Simulation summary

Compound & Space group & Case & Method & Remark & Migration energy for three-dimensional diffusion [eV] & Highest transition-state energy among the impurity hops, referenced to the ground-state impurity–vacancy complex [eV] \\
\hline
Ti2N & P42/mnm & Co migration by the vacancy mechanism, on Ti's site, paired with a vacancy of Ti & r2SCAN & not checked against measurements; activation energies built on it missed their lab check & 2.36 & 1.51 \\